r2SCAN+rVV10 predicts that the etch step (*Ge)(*GeH)GeBr2 + HBr(g) → (*Ge)GeBr3 + *GeH2 (HBr breaking the Ge-Ge chain bond; once the site has reacted with 1 HBr) on (110)-oriented germanium in which every top surface atom carries one H atom (1.36 nm² cell) (remark: this method missed its lab check on barriers; other bonds change too) has an E$_{act}$ (adsorbed reactants → TS) of 1.24 eV, a ΔE‡ measured from the separated reactants of 1.00 eV, an E$_{a}$ (reverse) of 1.06 eV and a ΔE‡_overall (maximum of E$_{j}$ − E$_{i}$ with state j after state i) of 1.24 eV. r2SCAN+rVV10 predicts that the reaction S-H* + Ti(NMe2)4 → S-Ti(NMe2)3* + HNMe2 (first ligand exchange) on zinc-blende ZnS(110), with one H2S for each top Zn, a third of them split into SH and H (1.22 nm² cell) (remark: this method missed its lab check on barriers; no saddle was found; the barrier from the intact adsorbed state is unknown; the reference surface relaxed to a lower form) has an energy barrier measured from the start of the path of 0.00 eV and an overall energy barrier including desorption (largest rise from any state to a later one) of 0.79 eV.